At the HSE06 hybrid DFT level, Sn<sub>Ge</sub> in Ba<sub>2</sub>Mg<sub>6</sub>Ge<sub>3</sub> (space group No. 157) (1 in 9) shows a ΔE<sub>sub</sub> of -0.04 eV.

According to r2SCAN+rVV10, In<sub>Sn</sub> in Cu<sub>2</sub>ZnSnS<sub>4</sub> (space group No. 112) (1 in 4) has a ΔE<sub>sub</sub> of -0.46 eV.

According to HSE06 hybrid DFT, Ga<sub>Ge</sub> in ordered Sn<sub>0.4</sub>Ge<sub>0.2</sub>Si<sub>0.4</sub> (space group No. 12) (1 in 6) has a ΔE<sub>sub</sub> of 0.16 eV.

At the HSE06 hybrid DFT level, Rh<sub>Ge</sub> in rutile GeO<sub>2</sub> (1 in 8) (remark: doubtful: it includes the strain energy of another functional's geometry) shows a ΔE<sub>sub</sub> of 2.95 eV.

According to HSE06 hybrid DFT, Au<sub>Cu</sub> (next to 3 Cu and 9 Pt) in Pt<sub>2</sub>Cu (space group No. 156) (1 in 12) (remark: doubtful: it includes the strain energy of another functional's geometry) has a ΔE<sub>sub</sub> of 0.51 eV.

According to PET-OMat-S (machine-learned potential), Au<sub>Ga</sub> in L21 Co<sub>2</sub>MnGa (1 in 8) has a ΔE<sub>sub</sub> of 2.01 eV.

According to r2SCAN meta-GGA, W<sub>Ta</sub> in rhombohedral Ba<sub>2</sub>BiTaO<sub>6</sub> (1 in 4) has a ΔE<sub>sub</sub> of 3.79 eV.

According to DFT-LDA, Sn substituting for Pb in SrCaPb (space group Pnma) (1 in 8) (remark: doubtful: it includes the strain energy of another functional's geometry) has a ΔE<sub>sub</sub> of -0.22 eV.

At the PET-OMat-S (machine-learned potential) level, Cl<sub>Se</sub> (site 4 of 5) in ordered Sn<sub>0.5</sub>Ge<sub>0.5</sub>S<sub>0.375</sub>Se<sub>0.625</sub> (space group No. 6) (1 in 10) (remark: doubtful: it includes the strain energy of another functional's geometry) shows a ΔE<sub>sub</sub> of -0.48 eV.

At the r2SCAN+rVV10+SOC level, Al<sub>Ga</sub> in ordered Ba<sub>0.5</sub>Ca<sub>0.5</sub>ZnGa (space group No. 164) (1 in 8) shows a ΔE<sub>sub</sub> of 0.50 eV.

At the DFT (PBEsol) level, P<sub>S</sub> (site 1 of 2) in ordered CdS<sub>0.5</sub>Se<sub>0.5</sub> (space group No. 2) (1 in 9) shows a ΔE<sub>sub</sub> of 1.86 eV.

At the r2SCAN+rVV10 level, Pt substituting for Li in ferroelectric LiNbO3 (space group R3c) (1 in 14) shows a ΔE<sub>sub</sub> of 7.26 eV.

At the DFT (PBEsol) level, Pb<sub>In</sub> (site 6 of 7) in ordered In<sub>0.875</sub>Ga<sub>0.125</sub>As<sub>0.75</sub>Sb<sub>0.25</sub> (space group No. 6) (1 in 14) shows a ΔE<sub>sub</sub> of 0.99 eV.

At the r2SCAN+rVV10 level, Cr substituting for Mn (next to 4 Al and 8 Mn) in Mn2FeAl (space group P4mm) (1 in 16) (remark: doubtful: it includes the strain energy of another functional's geometry) shows a ΔE<sub>sub</sub> of -0.06 eV.

At the PET-OMAD-S (machine-learned potential) level, Ga<sub>Sb</sub> in Pd<sub>5</sub>Cu<sub>2</sub>Sb (space group No. 69) (1 in 4) shows a ΔE<sub>sub</sub> of -0.20 eV.

According to r2SCAN meta-GGA, Al<sub>Ga</sub> (next to 4 Sb) in Ga<sub>7</sub>P<sub>2</sub>As<sub>2</sub>Sb<sub>3</sub> (space group No. 1) (1 in 14) has a ΔE<sub>sub</sub> of -0.02 eV.

At the r2SCAN meta-GGA level, N<sub>O</sub> (site 3 of 4) in Cu<sub>2</sub>SO<sub>5</sub> (space group No. 12) (1 in 20) shows a ΔE<sub>sub</sub> of 4.55 eV.

At the HSE06 hybrid DFT level, Ge<sub>Co</sub> in V<sub>3</sub>Co (space group No. 223) (1 in 8) shows a ΔE<sub>sub</sub> of -0.73 eV.

At the PBEsol+D3 level, Cd substituting for In (site 1 of 4) in In4Ga4P7As (space group Cm) (1 in 12) (remark: doubtful: it includes the strain energy of another functional's geometry) shows a ΔE<sub>sub</sub> of 0.77 eV.

According to PET-OMat-S (machine-learned potential), Al<sub>Zn</sub> in SrZn<sub>2</sub>P<sub>2</sub> (space group No. 164) (1 in 12) has a ΔE<sub>sub</sub> of -0.06 eV.

According to vdW-DF-C09, Mg<sub>Sc</sub> in ScOF (space group No. 70) (1 in 8) (remark: doubtful: it includes the strain energy of another functional's geometry) has a ΔE<sub>sub</sub> of 5.09 eV.

According to HSE06 hybrid DFT, Br substituting for Cl in PbFCl-type CaHCl (space group P4/nmm) (1 in 16) has a ΔE<sub>sub</sub> of 0.51 eV.

At the r2SCAN+rVV10 level, Al substituting for Sn in ZrSnS2Se2 (space group P-1) (1 in 4) shows a ΔE<sub>sub</sub> of -0.67 eV.

According to DFT (PBEsol), Br substituting for Se (next to 2 Cu and 2 Rh) in Cu2RhSe4 (space group P2/m) (1 in 16) has a ΔE<sub>sub</sub> of 0.10 eV.

According to DFT (PBEsol), Nb<sub>Ti</sub> (site 3 of 3) in ordered Hf<sub>0.5</sub>Ti<sub>1.5</sub>AlC (space group No. 156) (1 in 12) has a ΔE<sub>sub</sub> of 0.19 eV.

According to DFT (PBEsol), In<sub>Si</sub> in ordered ZrTiGe<sub>0.5</sub>Si<sub>0.5</sub> (space group No. 99) (1 in 4) has a ΔE<sub>sub</sub> of 2.25 eV.

At the r2SCAN meta-GGA level, As<sub>Bi</sub> in Ca<sub>2</sub>ScBiO<sub>6</sub> (space group No. 14) (1 in 4) shows a ΔE<sub>sub</sub> of -1.39 eV.

According to SevenNet-l3i5 (machine-learned potential), Ga substituting for Al in Zr6InAl (space group Pm-3) (1 in 4) has a ΔE<sub>sub</sub> of -0.16 eV.

According to PET-OMat-S (machine-learned potential), Sb substituting for Se in Sr5Se4Te (space group I4/m) (1 in 16) has a ΔE<sub>sub</sub> of 2.90 eV.

At the r2SCAN+rVV10 level, Ru<sub>Fe</sub> in ordered Zr<sub>0.5</sub>Ti<sub>0.5</sub>FeIrAl (space group No. 115) (1 in 8) shows a ΔE<sub>sub</sub> of -1.17 eV.

According to OFR2, Ge<sub>Ga</sub> in Mg<sub>2</sub>PtGaO<sub>6</sub> (space group No. 146) (1 in 4) (remark: doubtful: it includes the strain energy of another functional's geometry) has a ΔE<sub>sub</sub> of -0.49 eV.

According to DFT (PBEsol), Ir<sub>Zn</sub> (site 1 of 3) in alpha-Zn<sub>3</sub>P<sub>2</sub> (space group No. 137) (1 in 24) has a ΔE<sub>sub</sub> of 0.88 eV.